Relaxed structures from a DFT study of a regular Si-N bond near the interface of nitrided SiO2 on the polar faces of 4H-SiC

They can include metastable forms and reference structures, such as a clean host or a free molecule. Learned potentials proposed many of the starting structures, and made any amorphous part.

A reaction's end (C83ClH4N13O62Si122), relaxed in HSE06:
285
Lattice="11.0972 0 0 -0.4268 11.089 0 -0.4669 -0.38 26.8402" pbc="T T T"
C 8.008 0.703 0.565
C 2.046 2.063 0.728
C 3.302 7.295 0.706
C 0.219 7.947 0.692
C 10.146 2.939 0.818
C 6.353 6.521 0.762
N 5.021 1.382 0.944
C 1.23 5.062 0.883
N 8.388 8.79 0.906
N 5.42 9.571 0.886
N 10.559 10.973 0.916
N 7.111 3.612 0.988
N 4.208 4.289 0.992
N 9.264 5.827 1.023
N 2.463 10.253 0.958
Si 9.747 1.135 1.331
Si 5.041 7.859 1.301
Si 2.005 8.554 1.346
Si 10.06 9.29 1.313
Si 7.119 10.01 1.274
Si 1.592 0.327 1.377
Si 6.697 1.907 1.368
Si 3.775 2.593 1.381
Si 0.781 3.335 1.443
Si 8.791 4.139 1.448
Si 2.96 5.52 1.443
Si 8.062 7.08 1.419
Si 4.153 10.763 1.381
Si 5.857 4.782 1.452
Si -0.147 6.252 1.484
C 9.697 1.139 3.227
C 5.004 7.779 3.209
C 2.002 8.503 3.239
C 10.138 9.244 3.221
C 7.142 10.035 3.195
C 1.59 0.386 3.261
C 6.723 1.862 3.253
C 3.724 2.598 3.271
C 0.759 3.339 3.306
C 8.845 4.093 3.31
C 5.868 4.835 3.313
C 2.894 5.57 3.306
C -0.108 6.293 3.331
C 7.991 7.061 3.289
C 4.152 10.739 3.261
Si 6.287 0.146 3.884
Si 3.298 0.877 3.901
Si 0.312 1.611 3.897
Si 8.42 2.359 3.899
Si 5.436 3.096 3.906
Si 2.465 3.836 3.924
Si 10.559 4.566 3.934
Si 7.57 5.333 3.931
Si 4.593 6.069 3.913
Si 1.602 6.793 3.917
Si 9.701 7.544 3.914
Si 6.71 8.303 3.865
Si 3.72 9.012 3.87
Si 0.733 9.746 3.882
Si 8.85 10.493 3.856
C 6.283 0.144 5.777
C 3.298 0.883 5.79
C 0.309 1.618 5.785
C 8.421 2.359 5.786
C 5.437 3.101 5.789
C 2.455 3.843 5.804
C 10.559 4.576 5.809
C 7.569 5.33 5.807
C 4.586 6.071 5.796
C 1.596 6.8 5.802
C 9.699 7.544 5.797
C 6.704 8.289 5.766
C 3.718 9.012 5.772
C 0.736 9.748 5.776
C 8.846 10.49 5.758
Si 1.59 0.384 6.402
Si 9.699 1.122 6.4
Si 6.713 1.867 6.405
Si 3.732 2.608 6.416
Si 0.744 3.344 6.417
Si 8.845 4.088 6.414
Si 5.859 4.832 6.415
Si 2.88 5.571 6.42
Si -0.117 6.31 6.414
Si 7.987 7.058 6.413
Si 5.003 7.793 6.41
Si 2.015 8.524 6.419
Si 10.126 9.267 6.409
Si 7.136 10.006 6.398
Si 4.148 10.738 6.407
C 1.59 0.386 8.281
C 9.697 1.122 8.279
C 6.708 1.872 8.281
C 3.733 2.613 8.296
C 0.744 3.349 8.296
C 8.839 4.094 8.287
C 5.853 4.834 8.295
C 2.876 5.573 8.3
C -0.122 6.315 8.29
C 7.986 7.057 8.3
C 4.999 7.788 8.296
C 2.009 8.527 8.313
C 10.126 9.27 8.297
C 7.131 10.005 8.284
C 4.143 10.738 8.299
Si -0.111 -0.095 8.927
Si 7.983 0.642 8.913
Si 5.008 1.376 8.926
Si 2.029 2.1 8.909
Si 10.116 2.853 8.894
Si 7.129 3.597 8.916
Si 4.153 4.34 8.935
Si 1.163 5.093 8.91
Si 9.273 5.82 8.921
Si 6.278 6.557 8.929
Si 3.294 7.297 8.936
Si 0.296 8.031 8.943
Si 8.416 8.786 8.924
Si 5.424 9.507 8.928
Si 2.431 10.254 8.944
C -0.108 -0.086 10.819
C 7.974 0.645 10.789
C 5.01 1.375 10.81
C 2.04 2.095 10.783
C 10.116 2.856 10.757
C 7.124 3.601 10.79
C 4.156 4.346 10.837
C 1.166 5.106 10.789
C 9.272 5.822 10.81
C 6.279 6.559 10.824
C 3.287 7.299 10.834
C 8.414 8.798 10.812
C 5.411 9.498 10.822
C 0.281 8.027 10.852
C 2.417 10.253 10.852
Si 0.75 3.349 11.298
Si 9.681 1.138 11.405
Si 3.737 2.605 11.43
Si 8.834 4.08 11.395
Si 2.867 5.575 11.443
Si 7.994 7.069 11.414
Si 7.115 10.02 11.426
Si 4.139 10.745 11.435
Si 1.575 0.414 11.509
Si 6.719 1.886 11.461
Si 5.876 4.831 11.459
Si -0.131 6.286 11.486
Si 4.994 7.771 11.468
Si 1.987 8.519 11.451
Si 10.116 9.298 11.456
C 0.796 3.356 13.084
C 9.686 1.107 13.24
C 8.832 4.112 13.231
C 6.745 1.9 13.318
C 3.754 2.622 13.317
C 7.997 7.093 13.278
C 1.973 8.506 13.345
C 7.085 10.019 13.305
C 4.124 10.734 13.314
C 5.911 4.848 13.38
C 2.873 5.564 13.37
C 4.976 7.746 13.395
C 10.106 9.324 13.367
C 1.568 0.438 13.504
C -0.143 6.264 13.464
Si 2.41 3.804 13.806
Si 6.25 0.199 13.908
Si 0.198 1.793 13.943
Si 10.559 4.359 13.927
Si 7.666 5.359 13.867
Si 9.672 7.607 13.931
Si 6.701 8.295 13.94
Si 3.696 9.014 13.893
Si 8.768 10.561 13.898
Si 3.322 0.91 13.971
Si 5.493 3.112 13.967
Si 4.594 5.991 14.023
Si 1.567 6.762 13.961
Si 0.711 9.764 14.024
Si 8.641 2.436 14.091
C 10.447 2.948 15.133
H 6.719 8.278 15.422
O 8.009 5.462 15.487
O 3.505 8.96 15.526
O 8.511 10.736 15.539
O 3.608 0.971 15.594
O 8.106 2.152 15.641
N 6.21 0.322 15.669
N 5.363 3.096 15.736
O 4.534 5.693 15.687
N 9.529 7.79 15.654
N 0.744 9.404 15.776
Cl 2.129 3.73 15.88
N 1.78 6.787 15.909
H 2.659 6.261 16.023
Si 7.817 0.673 16.183
H 10.259 2.915 16.193
Si 5.028 1.448 16.258
Si 2.161 8.56 16.305
Si 8.997 6.34 16.402
Si 5.053 4.484 16.717
O 10.374 5.478 16.727
Si -0.616 8.792 16.674
Si 0.602 6.243 17.239
O 6.196 5.222 17.616
O 8.253 6.814 17.727
O 0.101 7.713 17.674
O 7.856 0.714 17.766
O 2.612 8.529 17.825
O 9.821 9.706 17.824
O 4.88 1.487 17.879
O 4.08 3.965 17.949
Si 6.917 6.354 18.499
O 1.194 5.673 18.637
O 5.988 7.661 18.733
O 0.323 0.665 18.828
Si 4.054 2.57 18.777
O 2.545 2.027 18.993
Si 10.051 10.488 19.218
Si 7.636 0.336 19.297
Si 2.488 8.894 19.386
O 6.038 10.308 19.422
O 2.121 10.462 19.444
Si 1.748 0.781 19.596
O 9.037 -0.265 19.788
Si 5.55 8.802 19.797
O 7.489 5.774 19.886
O 3.956 8.738 20.012
O 7.463 1.714 20.121
O 10.173 6.21 20.123
Si 0.707 6.394 20.059
O 1.437 7.859 20.073
O 4.677 2.707 20.249
O -0.335 9.833 20.558
Si 8.832 5.498 20.743
O 8.967 3.874 20.859
O 1.405 0.909 21.187
O 6.209 8.403 21.207
Si 7.959 2.685 21.329
O 1.224 5.683 21.411
Si 5.18 2.58 21.769
Si 0.229 10.696 21.836
O 6.593 3.365 21.893
O 5.508 1.054 22.207
O 8.575 6.118 22.202
O 7.623 10.393 22.162
O 8.681 1.81 22.486
Si 6.632 9.185 22.54
O 10.539 0.02 22.789
O 4.041 3.099 22.773
O 1.298 9.939 22.79
Si 8.984 0.306 23.006
Si 1.325 5.774 23.018
O 5.362 9.801 23.313
O 1.882 4.358 23.517
Si 7.756 6.589 23.492
O 2.361 6.92 23.468
O 7.388 8.146 23.469
Si 5.321 0.226 23.581
O 6.416 5.702 23.677
O -0.066 6.095 23.759
O 3.756 0.218 23.884
Si 3.223 3.652 24.04
Si 2.061 10.368 24.161
O 8.622 0.002 24.569
O 4.605 7.317 24.688
O 6.157 0.865 24.828
O 4.221 4.683 24.782
Si 5.314 5.866 24.837
O 8.665 6.499 24.8
Si 3.013 7.53 24.804
O 2.582 9.061 24.926
O 1.536 0.142 25.127
O 2.669 2.54 25.073
Si 10.151 6.035 25.116
O -0.028 2.16 25.227
O 8.304 2.353 25.361
Si 7.628 0.859 25.536
O 10.008 4.459 25.491
Si 1.45 1.658 25.694
Si 9.76 2.902 25.844
O 2.56 6.723 26.141
O -0.285 7.139 26.139
O 6.128 5.88 26.222
H 0.804 4.686 26.634
